Simulation summary

compound, space group, case, method, remark, result
AgMgCl3, R-3, -, PET-MAD-S 1.6 (machine-learned potential), -, ΔH_f -1.54 eV/atom
KHBr2, R-3m, -, DD-r²SCANH, -, computed lowest direct bandgap 7.772 eV
Pt3VY2, R-3m, -, PET-OMat-S (machine-learned potential), -, shear modulus (VRH average) 68.86 GPa; Young's modulus (Voigt–Reuss–Hill average) 178.4 GPa; elastic stiffness c11 270.0 GPa; elastic stiffness c12 93.07 GPa; elastic stiffness c13 82.27 GPa; elastic stiffness c33 253.3 GPa
YLaO3, P-3m1, external pressure of 2.5 GPa, evGW@r²SCAN, -, computed energy band gap 6.20 eV
InBa3O, Pm-3m, -, PET-OMAD-S (machine-learned potential), -, lowest ω_opt(Γ) (< 0 if imaginary) 35.70 cm^-1
Al2CoRu, Cmmm, -, vdW-DF2, -, average DOS within approximately ±0.2 eV of the Fermi level 0.585 states/eV per atom
Au6PdCa, I4/mmm, -, r2SCAN, -, cell volume per atom 18.0 Å³/atom
MnK2Cl5Br, I4mm, -, MACE-MPA-0 (machine-learned potential), -, ΔH_f -1.51 eV/atom
In2CuAuTe4, I-4, -, HSE06, -, ΔH_f -0.38 eV/atom
Zr2CSb, R-3m, -, LAK, -, cell volume per atom 18.8 Å³/atom
Ru2VTa, P4/mmm, constrained to the ZrVRu2 lattice, HSE12s, -, magnetization M 0.49 μB per atom
In2MgTe4, I4/m, -, LDA, -, direction-averaged hole mass m_h (harmonic mean) 0.458 m_0
GaHBr, Immm, -, LDA, -, computed energy band gap 2.01 eV
Ga3AlCaO7, P1, -, r2SCAN, doubtful: the cell isn't fully relaxed, lowest ω_opt(Γ) (< 0 if imaginary) 87.82 cm^-1
orthorhombic ScGdO3, -, "-3% [001] uniaxial strain, lateral dimensions fixed", HSE06, -, magnetization M 1.40 μB per atom
BiVO5, C2/c, (001) plane strained biaxially by +1.5%, r2SCAN, without LO-TO splitting, maximum zone-center phonon frequency (no LO-TO splitting) 896 cm^-1
Al3BN2Sb2, Cm, -, HSE03, -, cell volume per atom 15.9 Å³/atom
ScKS2, P-3m1, -, PBEsol, -, CBM effective mass 0.77 m_0
InCl3, C2/m, -, optB88-vdW, -, cell volume per atom 25.9 Å³/atom
PdNiSn4, R-3m, -, PBEsol, without LO-TO splitting, maximum zone-center phonon frequency (no LO-TO splitting) 169 cm^-1
SnSr4Te5, I4/mmm, +0.75% [001] uniaxial strain, DD-RSH-CAM, -, computed lowest direct bandgap 1.206 eV
Ge3PbC4, P-6m2, -, GFN1-xTB (tight binding), doubtful: it relaxed to a cell whose proportions differ from the given one's by over 8%, CBM effective mass 0.68 m_0
BiAuTe2, R-3m, -, PBEsol, -, Debye temperature from elastic constants 147.8 K
Y6InSnC2, Fm-3m, -, HSE06, -, lowest ω_opt(Γ) (< 0 if imaginary) 63.03 cm^-1